DFT results

rhombohedral Hf<sub>2</sub>Al<sub>2</sub>Ti<sub>2</sub>C<sub>5</sub> (space group R-3m) by r²SCAN => cell length a 3.337 Å, unit-cell parameter c 41.46 Å
hexagonal Ga<sub>3</sub>Ti<sub>7</sub>Hf<sub>3</sub>Sb<sub>3</sub> (space group P-62m), Ge<sub>Sb</sub> center, 1 in 6 by r²SCAN => cell length a 7.923 Å, unit-cell parameter c 5.341 Å, average nearest-neighbor distance at the 11-coordinate dopant site 2.820 Å, relative change in volume per atom -1.176 %